Simulation summary

Within DFT-HSE06, CsIrSe2 (space group P-3m1) is found to have a bulk modulus B0 of 63 GPa.
Ni2Al3 (space group Immm) (-2% biaxial strain in the (100) plane) was studied in PET-MAD-S 1.6 (machine-learned potential), where its strain energy equals 7.379 meV/atom and its average in-plane stress (tensile positive) equals -4.620 GPa.
Heusler ZrPd2Al (space group Fm-3m) (+1% biaxial strain in the (001) plane) was studied in DFT-HSE06, where its calculated E_gap equals 0.00 eV. Experiment gives unstrained ZrPd2Al (Heusler, Fm-3m) a band gap of 0 eV (a metal, no gap).
MgHgO2 (space group C2/c) was studied in SevenNet-l3i5 (machine-learned potential), where its minimum optical phonon frequency ω_min at the Γ point (imaginary modes negative) equals 44.38 cm-1.